r2SCAN+U run on Sr2NiO3F [I4mm] finished: mean Bader basin volume (Sr) = 15.9 Å³, mean Bader basin volume (Ni) = 7.8 Å³, mean Bader basin volume (O) = 12.9 Å³, mean Bader basin volume (F) = 14.3 Å³
DFT-r2SCAN run on titanium niobium carbide (TiNb5C6) [C2/m] finished: field gradient Vzz (Ti) = -0.08 ×10²¹ V/m², field gradient's asymmetry (Ti) = 0.23, quadrupole coupling size (Ti) = 0.460 MHz, highest NQR line (Ti) = 0.098 MHz
DFT-r2SCAN run on Y5RuPd2 intermetallic [Pbam] finished: energy of formation = -0.6 eV/atom
r2SCAN+U run on V4(P4O13)(PO4)(P2O7) [P-1] finished: energy above hull = 8 meV/atom, density = 3.04 g/cm³
r2SCAN+rVV10 run on C18H20Cu2I2N2O4S2 [P-1] finished: gap slope with pressure = -49.8 meV/GPa, computed gap slope with log volume = 0.78 eV, computed least direct gap slope with log volume = 0.78 eV, hydrostatic bulk modulus = 15.6 GPa
r2SCAN+U run on cesium manganese neptunium oxide (Cs2MnNpO6) [I4/mmm] finished: mean Bader charge (Cs) = 0.87 e, mean Bader charge (Mn) = 1.75 e, mean Bader charge (Np) = 2.95 e, mean Bader charge (O) = -1.07 e
r2SCAN+rVV10 shifted to the HSE06 gap run on strontium arsenide (SrAs) [Immm] finished: computed onset above band gap = 0.91 eV, onset of direct absorption at 10 per μm = 2.48 eV, direct absorption at 589 nm = 5.0 per μm, efficiency of an ideal solar cell 0.5 μm thick by direct absorption = 4.5 %
r2SCAN+rVV10 run on CsNa2YCl6 [R3] finished: nearest neighbours (Y–Cl) = 2.65 Å, nearest neighbours (Na–Cl) = 2.72 Å, nearest neighbours (Cs–Cl) = 3.33 Å